Simulation summary

AgMg₂InS₄ [Cm]; r2SCAN+rVV10; crystal density 3.57 g/cm3; E_hull (compound itself excluded from the hull) 50 meV per atom; cohesive energy of the solid 3.79 eV/atom
Cu₂CdSnTeSe₃ [Cm]; DFT-r2SCAN; crystal density 5.80 g/cm3; E_hull (compound itself excluded from the hull) 20 meV per atom; cohesive energy of the solid 3.14 eV/atom